| Formula | Symmetry | System | Method | Remark | Result |
|---|---|---|---|---|---|
| ZrHfO4 | No. 7 | pair made of La substituting for Hf and C substituting for O, ordered alloy, lowest-energy configuration for each charge state | HSE06 | the pair may not be bound; not checked against measurements | change in formation energy at a hydrostatic volume change of -1.5% (charge -3, Fermi level at the valence band top) 517 meV; change in formation energy at a hydrostatic volume change of +1.5% (charge -3, Fermi level at the valence band top) -486 meV; change in formation energy at -2% biaxial strain in the (001) plane (charge -3, Fermi level at the valence band top) 838 meV; change in formation energy at +2% biaxial strain in the (001) plane (charge -3, Fermi level at the valence band top) -772 meV; change in formation energy at -1% strain under uniaxial stress along [100] (charge -3, Fermi level at the valence band top) 52 meV; change in formation energy at +1% strain under uniaxial stress along [100] (charge -3, Fermi level at the valence band top) -51 meV |
| monoclinic HfO2 | - | pair made of Y substituting for Hf and Lu substituting for Hf, ground-state configuration in each charge state | HSE06 | the pair may not be bound; not checked against measurements | change in formation energy at a hydrostatic volume change of -1.5% (charge -2, Fermi level at the valence band top) 271 meV; change in formation energy at a hydrostatic volume change of +1.5% (charge -2, Fermi level at the valence band top) -253 meV; change in formation energy at -2% biaxial strain in the (001) plane (charge -2, Fermi level at the valence band top) 624 meV; change in formation energy at +2% biaxial strain in the (001) plane (charge -2, Fermi level at the valence band top) -519 meV; change in formation energy at -1% strain under uniaxial stress along [100] (charge -2, Fermi level at the valence band top) 149 meV; change in formation energy at +1% strain under uniaxial stress along [100] (charge -2, Fermi level at the valence band top) -152 meV |
| MgO | Fm-3m | Sc on Mg's site next to a vacancy of O, in its lowest form at each charge | HSE06 | the supercell may bias an open shell's anisotropy; not checked against measurements | change in formation energy at a hydrostatic volume change of -1.5% (charge 0) 120 meV; change in formation energy at a hydrostatic volume change of +1.5% (charge 0) -120 meV; change in formation energy at -2% biaxial strain in the (001) plane in the most favourable orientation (charge 0) 134 meV; change in formation energy at +2% biaxial strain in the (001) plane in the most favourable orientation (charge 0) -264 meV; change in formation energy at -1% strain under uniaxial stress along [110] in the most favourable orientation (charge 0) 32 meV; change in formation energy at +1% strain under uniaxial stress along [110] in the most favourable orientation (charge 0) -65 meV |
| cubic diamond (C) | - | pair made of Ge at a substitutional site and B at a substitutional site, ground-state configuration in each charge state | HSE06 | - | change in formation energy at a hydrostatic volume change of -1.5% (charge +1, Fermi level at the valence band top) 524 meV; change in formation energy at a hydrostatic volume change of +1.5% (charge +1, Fermi level at the valence band top) -514 meV; change in formation energy at -2% biaxial strain in the (001) plane in the most favourable orientation (charge +1, Fermi level at the valence band top) 1308 meV; change in formation energy at +2% biaxial strain in the (001) plane in the most favourable orientation (charge +1, Fermi level at the valence band top) -1003 meV; change in formation energy at -1% strain under uniaxial stress along [110] in the most favourable orientation (charge +1, Fermi level at the valence band top) 269 meV; change in formation energy at +1% strain under uniaxial stress along [110] in the most favourable orientation (charge +1, Fermi level at the valence band top) -301 meV |
| α-quartz SiO2 | - | pair made of Sn substituting for Si and F substituting for O, ground-state configuration in each charge state | HSE06 | the supercell may bias an open shell's anisotropy; not checked against measurements | change in formation energy at a hydrostatic volume change of -1.5% (charge 0) 100 meV; change in formation energy at a hydrostatic volume change of +1.5% (charge 0) -99 meV; change in formation energy at -2% biaxial strain in the (001) plane (charge 0) 238 meV; change in formation energy at +2% biaxial strain in the (001) plane (charge 0) -260 meV; change in formation energy at -1% strain under uniaxial stress along [100] in the most favourable orientation (charge 0) 34 meV; change in formation energy at +1% strain under uniaxial stress along [100] in the most favourable orientation (charge 0) -85 meV |
| α-Al2O3 | - | Rh interstitial, ground-state configuration in each charge state | HSE06 | the supercell may bias an open shell's anisotropy; not checked against measurements | change in formation energy at a hydrostatic volume change of -1.5% (charge +1, Fermi level at the valence band top) 413 meV; change in formation energy at a hydrostatic volume change of +1.5% (charge +1, Fermi level at the valence band top) -399 meV; change in formation energy at -2% biaxial strain in the (001) plane (charge +1, Fermi level at the valence band top) 750 meV; change in formation energy at +2% biaxial strain in the (001) plane (charge +1, Fermi level at the valence band top) -536 meV; change in formation energy at -1% strain under uniaxial stress along [100] in the most favourable orientation (charge +1, Fermi level at the valence band top) 132 meV; change in formation energy at +1% strain under uniaxial stress along [100] in the most favourable orientation (charge +1, Fermi level at the valence band top) -96 meV |
| monoclinic ZrO2 | - | pair made of Ta substituting for Zr and Cl substituting for O, ground-state configuration in each charge state | HSE06 | the supercell may bias an open shell's anisotropy; not checked against measurements | change in formation energy at a hydrostatic volume change of -1.5% (charge +1, Fermi level at the valence band top) 19 meV; change in formation energy at a hydrostatic volume change of +1.5% (charge +1, Fermi level at the valence band top) -73 meV; change in formation energy at -2% biaxial strain in the (001) plane (charge +1, Fermi level at the valence band top) 347 meV; change in formation energy at +2% biaxial strain in the (001) plane (charge +1, Fermi level at the valence band top) -357 meV; change in formation energy at -1% strain under uniaxial stress along [100] (charge +1, Fermi level at the valence band top) -25 meV; change in formation energy at +1% strain under uniaxial stress along [100] (charge +1, Fermi level at the valence band top) 12 meV |
| wurtzite GaN | P63mc | F on N's site next to Sc on Ga's site, in its lowest form at each charge | HSE06 | not checked against measurements | change in formation energy at a hydrostatic volume change of -1.5% (charge +2, Fermi level at the valence band top) 205 meV; change in formation energy at a hydrostatic volume change of +1.5% (charge +2, Fermi level at the valence band top) -204 meV; change in formation energy at -2% biaxial strain in the (001) plane (charge +2, Fermi level at the valence band top) 599 meV; change in formation energy at +2% biaxial strain in the (001) plane (charge +2, Fermi level at the valence band top) -355 meV; change in formation energy at -1% strain under uniaxial stress along [100] in the most favourable orientation (charge +2, Fermi level at the valence band top) 171 meV; change in formation energy at +1% strain under uniaxial stress along [100] in the most favourable orientation (charge +2, Fermi level at the valence band top) -37 meV |
| Ge-I | - | pair made of Bi at a substitutional site and Al at a substitutional site, ground-state configuration in each charge state | HSE06 | - | change in formation energy at a hydrostatic volume change of -1.5% (charge 0) 121 meV; change in formation energy at a hydrostatic volume change of +1.5% (charge 0) -117 meV; change in formation energy at -2% biaxial strain in the (001) plane in the most favourable orientation (charge 0) 207 meV; change in formation energy at +2% biaxial strain in the (001) plane in the most favourable orientation (charge 0) -207 meV; change in formation energy at -1% strain under uniaxial stress along [110] in the most favourable orientation (charge 0) 48 meV; change in formation energy at +1% strain under uniaxial stress along [110] in the most favourable orientation (charge 0) -53 meV |
| cubic GaAs | - | pair made of Si substituting for As and O substituting for As, ground-state configuration in each charge state | HSE06 | - | change in formation energy at a hydrostatic volume change of -1.5% (charge 0) -112 meV; change in formation energy at a hydrostatic volume change of +1.5% (charge 0) 102 meV; change in formation energy at -2% biaxial strain in the (001) plane in the most favourable orientation (charge 0) -217 meV; change in formation energy at +2% biaxial strain in the (001) plane in the most favourable orientation (charge 0) 129 meV; change in formation energy at -1% strain under uniaxial stress along [110] in the most favourable orientation (charge 0) -81 meV; change in formation energy at +1% strain under uniaxial stress along [110] in the most favourable orientation (charge 0) -6 meV |
| BN | F-43m | Be on B's site next to a vacancy of N, in its lowest form at each charge | HSE06 | not checked against measurements | change in formation energy at a hydrostatic volume change of -1.5% (charge +1, Fermi level at the valence band top) 126 meV; change in formation energy at a hydrostatic volume change of +1.5% (charge +1, Fermi level at the valence band top) -134 meV; change in formation energy at -2% biaxial strain in the (001) plane in the most favourable orientation (charge +1, Fermi level at the valence band top) 309 meV; change in formation energy at +2% biaxial strain in the (001) plane in the most favourable orientation (charge +1, Fermi level at the valence band top) -147 meV; change in formation energy at -1% strain under uniaxial stress along [110] in the most favourable orientation (charge +1, Fermi level at the valence band top) 86 meV; change in formation energy at +1% strain under uniaxial stress along [110] in the most favourable orientation (charge +1, Fermi level at the valence band top) -58 meV |
| A-La2O3 | - | pair made of an O vacancy defect and Hf substituting for La, ground-state configuration in each charge state | HSE06 | the supercell may bias an open shell's anisotropy; not checked against measurements | change in formation energy at a hydrostatic volume change of -1.5% (charge +2, Fermi level at the valence band top) -86 meV; change in formation energy at a hydrostatic volume change of +1.5% (charge +2, Fermi level at the valence band top) 66 meV; change in formation energy at -2% biaxial strain in the (001) plane (charge +2, Fermi level at the valence band top) -386 meV; change in formation energy at -1% strain under uniaxial stress along [100] in the most favourable orientation (charge +2, Fermi level at the valence band top) 21 meV; change in formation energy at +1% strain under uniaxial stress along [100] in the most favourable orientation (charge +2, Fermi level at the valence band top) 53 meV |